Simulation summary

Crystal & Symmetry & System & Theory & Strain-induced change in total energy [meV atom⁻¹] & Average in-plane stress (tensile positive) [GPa] \\
\hline
GaLaO$_{3}$ & No. 74 & -2.4% biaxial strain in the (010) plane, other dimensions held & PET-MAD-S 1.6 (machine-learned potential) & 19.14 & -11.51 \\